Simulation summary

Within r2SCAN, CaDy₁₄SnS₂₄ (calcium dysprosium tin sulfide) (No. 146) is found to have a calculated density of 5.31 g/cc.

Within r2SCAN, GaSb (gallium antimonide) is found to have a calculated density of 5.52 g/cc, a decomposition energy (negative if stable) of -235 meV per atom and an E_coh per atom of 2.93 eV per atom. Measurements on it find a density of 5.619 g/cm³ (single crystal, 293 K) and a cohesive energy of 580 kJ/mol (zinc blende).